Simulation summary

Within HSE06 ΔSCF on r²SCAN+rVV10 geometries, a Cl atom (in Cl3HMoO; bonded to Mo; one of 3 alike) of the adsorbed product of the step O-MoCl4* + H2O → O-MoCl3(OH)* + HCl (earlier: MoCl5 binds at O-H and loses Cl as HCl) on (101)-oriented α-cristobalite SiO2 with a single-silanol surface concentration of 4.9 × 10¹⁴ cm⁻² (surface coverage 0.61 nm⁻²) (remark: not checked against measurements; the product may have lower forms) is found to have a core-level Cl 2p3/2 binding-energy shift (relative to Cl bonded to H in gaseous HCl) of -2.70 eV.

Within HSE06 on r²SCAN geometries, an O atom (bonded to 1 In and 3 Zn; 3.86 Å from the defect) at interstitial H (charge -1; as a hydroxyl; nearest metals Zn at 2.4 Å, In at 2.5 Å, Zn at 2.5 Å, Zn at 2.9 Å and Ga at 3.1 Å) in a-InGaZnO4 (low density, 4.75 g/cc) (remark: such values missed their lab check; a learned potential made the glass; metals trap two of the electrons, and in HSE06 such forms are almost never as stable as charge +1) is found to have a quadrupole coupling C_Q of ¹⁷O of -3.70 MHz.